DFT results

| formula | method | remark | result |
|---|---|---|---|
| cyclo[CH2CH2CH2CH2CH2CH2]* → cyclo[CH2CH2CH2CH2CH2CH]* + H* on Ru(10-11) | harmonic transition-state theory on rev-vdW-DF2 | this method missed its lab check on barriers | log10 of the forward rate constant in s⁻¹ at 200 °C 7.9; log10 of the forward rate constant in s⁻¹ at 300 °C 8.7; log10 of the forward rate constant in s⁻¹ at 400 °C 9.3; common logarithm of the rate constant of the back reaction in s⁻¹ per site, at 300 °C and unit coverages 5.4; base-10 logarithm of the reactive sticking coefficient at 300 °C -0.4 |
| step in which adsorbed CH3CH2C(O)CHCHCCHCH and adsorbed O react to give adsorbed CH3CH2C(O)CCHCCHCH and adsorbed OH on Mo(110) | harmonic transition-state theory on rev-vdW-DF2 | this method missed its lab check on barriers | log₁₀(k1/s⁻¹), forward step, per site with θ = 1 for each adsorbed reactant, T = 200 °C -0.6; log₁₀(k1/s⁻¹), forward step, per site with θ = 1 for each adsorbed reactant, T = 300 °C 1.8; log₁₀(k1/s⁻¹), forward step, per site with θ = 1 for each adsorbed reactant, T = 400 °C 3.6; common logarithm of the rate constant of the back reaction in s⁻¹ per site, at 300 °C and unit coverages 6.7 |